Calculated properties

F-43m SiGe containing 2.2×10²⁰ cm⁻³ of B_Si defects (0.926% of Si sites), periodically doped ordered alloy, neutral impurities, r2SCAN cell parameters from before doping, excluding SOC; DFT-r2SCAN (remark: not checked against measurements); distance of the Fermi level below the top of the valence band when as many holes are added to the undoped host's rigid bands: 0.137 eV; Fermi-level density of states N(E_F) for the same number of holes in rigid host bands: 2.5e+21 per eV per cm³
GaN (P63mc) with Be on 1.39% of the Ga sites (6.1×10²⁰ cm⁻³), periodic array of neutral dopants, at the undoped r2SCAN lattice, no spin-orbit coupling; DFT-r2SCAN (remark: not checked against measurements); depth of the Fermi level below the VBM (pristine host, same hole density, compensating jellium): 0.103 eV